Computed values

Calculations on a neutral F monovacancy (V_F) in cubic TlPdF3 [Pm-3m] (simulation box of 40 atoms) with DFT (r2SCAN) yield an avg. 1NN radial relaxation around the defect (+ outward, − inward) of -0.262 Å and a maximum displacement of a host atom from its unrelaxed position of 0.262 Å.

With DFT (r2SCAN), we obtain for a neutral Ag monovacancy (V_Ag) (site 7 of 7) in orthorhombic Ag14GaSn [Amm2] (simulation box of 32 atoms) an avg. 1NN radial relaxation around the defect (+ outward, − inward) of -0.034 Å and a maximum displacement of a host atom from its unrelaxed position of 0.161 Å.

With DFT (r2SCAN), we obtain for a neutral Au-on-Al antisite in YAu8Al4 [P-1] (26-atom cell) an avg. 1NN radial relaxation around the defect (+ outward, − inward) of 0.069 Å and a maximum displacement of a host atom from its unrelaxed position of 0.147 Å.

Calculations on a neutral Ag monovacancy (V_Ag) (6-fold site) in triclinic Ca3Ag4Al7 [P-1] (simulation box of 28 atoms) with DFT (r2SCAN) yield an avg. 1NN radial relaxation around the defect (+ outward, − inward) of -0.084 Å and a maximum displacement of a host atom from its unrelaxed position of 0.175 Å.